Simulation summary

[r2SCAN] NiRh4Zn in C2/m: quadrupole coupling size (Zn) = 4.18 MHz, highest NQR line (Zn) = 1.12 MHz
[r2SCAN] Mg2ZrIn3 in Cmmm: mean interband ε2 from 800 to 2500 nm = 31
[r2SCAN+U] barium manganese molybdenum oxide (Ba2MnMoO6) in R-3m, rhombohedral: nearest neighbours (Mo–O) = 1.92 Å, nearest neighbours (Mn–O) = 2.04 Å, nearest neighbours (Ba–O) = 2.83 Å
[r2SCAN+rVV10] Sr4LaY3Te8 in R-3m: states at the Fermi level per eV per atom of its element (Sr 4d) = 0.34, states at the Fermi level per eV per atom of its element (La 5d) = 1.03, states at the Fermi level per eV per atom of its element (La 4f) = 0.17, states at the Fermi level per eV per atom of its element (Y 4d) = 1.11, states at the Fermi level per eV per atom of its element (Te 5s) = 0.004, states at the Fermi level per eV per atom of its element (Te 5p) = 0.063